1. 3R-YCuO2: r²SCAN+D3(BJ) (remark: without LO-TO splitting) highest zone-center phonon 687 cm-1
2. hafnium titanium carbide (Hf3TiC4) (Cmmm): HSE06 hybrid DFT (remark: without LO-TO splitting) highest zone-center phonon 757 cm-1
3. copper gold telluride (CuAuTe2) (P3m1): r2SCAN meta-GGA formation energy 0.00 eV/atom
4. intermetallic Mn2Al (I4/mcm): mBEEF (remark: not the ground state; doubtful) formation energy 0.50 eV/atom
5. intermetallic W3Al (Pm-3n): DFT (PBEsol) bulk modulus 270 GPa
6. CaSnCl4 (C2/m), on the lattice of CaSnBr4: HSE06 hybrid DFT calculated band gap 3.88 eV
7. LaCdAsO (P4/nmm), constrained to the LaZnAsO lattice: HSE06 hybrid DFT mean distance to the nearest neighbour 2.538 Å, mean distance from the Cd site to its 8 nearest neighbours 2.804 Å
8. scandium aluminum nitride (Sc5AlN6) (P2/m): DFT (PBEsol) volume 10.7 Å³/atom
9. LuGa4AlP6 (P3m1): PET-OMat-S (machine-learned potential) lowest optical phonon at the zone centre (negative if imaginary) 12.18 cm⁻¹
10. CaCuTeF (P4/nmm), +0.75% biaxial strain in the (001) plane: r2SCAN meta-GGA (remark: without LO-TO splitting) highest zone-center phonon 283 cm-1
11. intermetallic BaIr (R-3m): r²SCAN+SOC density of states within about 0.2 eV of the Fermi level 1.020 states/eV per atom, largest spin moment on one atom 0.457 μB, largest orbital moment on one atom, in size 0.099 μB
12. intermetallic TiIr2 (Cmmm): rSCAN (remark: doubtful: it includes the strain energy of another functional's geometry) formation energy -0.86 eV/atom
13. Nb3CuN (Pm-3m): MACE-MPA-0 (machine-learned potential) (remark: without LO-TO splitting) highest zone-center phonon 606 cm-1
14. BeZn2Se2Te (P3m1): PET-OMat-S+D3(BJ) (machine-learned potential) volume 22.3 Å³/atom
15. intermetallic BaY4Ca (P4/mmm): HSE06 hybrid DFT calculated band gap 0.00 eV
16. BaPt2Au4 (I4/mmm): vdW-DF-cx formation energy -0.34 eV/atom
17. magnesium indium selenide (MgIn2Se4) (I422): evGW0@r²SCAN calculated smallest direct gap 0.882 eV
18. HfSn2 (I4/mcm): DFT (PBEsol) (remark: without LO-TO splitting) highest zone-center phonon 200 cm-1
19. sodium aluminum tin oxide (NaAlSn2O6) (R3): DFT (PBEsol) volume 11.3 Å³/atom
20. Ge2SnTe2S2 (Cm): r2SCAN meta-GGA volume 26.5 Å³/atom
21. intermetallic Mg5Au3 (Cmmm): PET-OMat-S (machine-learned potential) shear modulus (Hill average) 26.78 GPa, Young's modulus (Hill average) 70.08 GPa, Poisson's ratio (Hill average) 0.308, longitudinal speed of sound in a polycrystal 3.512 km/s, transverse speed of sound in a polycrystal 1.848 km/s, elastic Debye temperature 231.1 K
22. intermetallic Zr2TiSn (P4/mmm): PBEsol+DMFT largest lasting moment of a d shell in the paramagnet 0.366 μB, largest instantaneous moment of a d shell 1.677 μB, mass enhancement of the quasiparticles 1.125
23. KAgZnSeS (P-1): r2SCAN meta-GGA density 4.181 g/cm³, mean distance to the nearest neighbour 2.570 Å, lattice constant a 5.815 Å, lattice constant b 6.565 Å, lattice constant c 7.401 Å, mean distance from the Zn site to its 4 nearest neighbours 2.436 Å
24. RaCaSe2 (R-3m), on the lattice of RaPbSe2: vdW-DF-cx calculated band gap 1.95 eV